Computed values

With MACE-MPA-0 (machine-learned potential), we obtain for AlBP2 [P-4m2] (remark: doubtful: the cell and its end members may not have kept one structure) an energy of mixing from AlP and BP in the F-43m structure of 278.3 meV/atom.
Calculations on Al3BP4 [P-43m] with DFT-PBE yield an energy of mixing from AlP and BP in the F-43m structure of 161.3 meV/atom.
Calculations on AlB3P4 [P-43m] with DFT (r2SCAN) (remark: doubtful: it includes the strain energy of another functional's geometry) yield an energy of mixing from AlP and BP in the F-43m structure of 270.4 meV/atom.